Calculated properties

r2SCAN predicts that Hf3TiPt2N [Immm] has an average Bader volume of Hf of 13.6 Å³, an average Bader volume of Ti of 9.3 Å³, an average Bader volume of Pt of 29.2 Å³ and an average Bader volume of N of 11.2 Å³.
r²SCAN+rVV10 predicts that TlCuI$_{2}$Br$_{6}$ [P$\bar{1}$, no. 2] has an average Bader volume of Tl of 25.5 Å³, an average Bader volume of Cu of 13.0 Å³, an average Bader volume of I of 37.1 Å³ and an average Bader volume of Br of 33.4 Å³.
r2SCAN predicts that CrPt$_{12}$Cu$_{3}$ [P4/mmm, no. 123] has an average Bader volume of Cr of 9.3 Å³, an average Bader volume of Pt of 16.1 Å³ and an average Bader volume of Cu of 9.9 Å³.
r²SCAN+rVV10 gives La$_{4}$BCl$_{4}$ [C2/m, no. 12] an average Bader volume of La of 24.4 Å³, an average Bader volume of B of 24.1 Å³ and an average Bader volume of Cl of 29.6 Å³.
r²SCAN+rVV10 gives Ag2HgSnSeS3 [Cm] an average Bader volume of Ag of 22.3 Å³, an average Bader volume of Hg of 25.4 Å³, an average Bader volume of Sn of 19.5 Å³, an average Bader volume of Se of 30.7 Å³ and an average Bader volume of S of 26.6 Å³.
r²SCAN+U gives AgCuPtO$_{4}$ [Imma, no. 74] an average Bader volume of Ag of 17.9 Å³, an average Bader volume of Cu of 10.0 Å³, an average Bader volume of Pt of 12.5 Å³ and an average Bader volume of O of 11.2 Å³.
r2SCAN gives LiTl$_{3}$O$_{4}$ [I$\bar{4}$2m, no. 121] an average Bader volume of Li of 3.3 Å³, an average Bader volume of Tl of 22.0 Å³ and an average Bader volume of O of 15.7 Å³.
r2SCAN predicts that diiron silicide [P4/mmm, no. 123] has an average Bader volume of Fe of 10.8 Å³ and an average Bader volume of Si of 10.6 Å³.
r²SCAN+U gives rubidium iron molybdate [P$\bar{3}$m1, no. 164] an average Bader volume of Rb of 25.6 Å³, an average Bader volume of Fe of 7.4 Å³, an average Bader volume of Mo of 11.5 Å³ and an average Bader volume of O of 18.1 Å³.
r2SCAN predicts that Zr$_{3}$PdPt$_{2}$InAl$_{2}$ [Amm2, no. 38] has an average Bader volume of Zr of 14.1 Å³, an average Bader volume of Pd of 26.5 Å³, an average Bader volume of Pt of 28.6 Å³, an average Bader volume of In of 19.9 Å³ and an average Bader volume of Al of 9.4 Å³.
r2SCAN predicts that Eu2Ni12P7 [P-6] has an average Bader volume of Eu of 15.9 Å³, an average Bader volume of Ni of 10.7 Å³ and an average Bader volume of P of 14.6 Å³.
r²SCAN+rVV10 gives LiPdCl$_{4}$ [P$\bar{1}$, no. 2] an average Bader volume of Li of 3.5 Å³, an average Bader volume of Pd of 13.9 Å³ and an average Bader volume of Cl of 27.0 Å³.
r2SCAN predicts that TiVW$_{4}$ [C2/m, no. 12] has an average Bader volume of Ti of 9.6 Å³, an average Bader volume of V of 10.8 Å³ and an average Bader volume of W of 18.1 Å³.
r²SCAN+U gives EuMn2O3 [P-3m1] an average Bader volume of Eu of 16.2 Å³, an average Bader volume of Mn of 10.2 Å³ and an average Bader volume of O of 12.9 Å³.
r2SCAN gives MgHf4Rh5 [P4/mmm] an average Bader volume of Mg of 5.6 Å³, an average Bader volume of Hf of 13.1 Å³ and an average Bader volume of Rh of 22.1 Å³.
r2SCAN predicts that TaVMo [P4/nmm, no. 129] has an average Bader volume of Ta of 16.4 Å³, an average Bader volume of V of 12.2 Å³ and an average Bader volume of Mo of 18.2 Å³.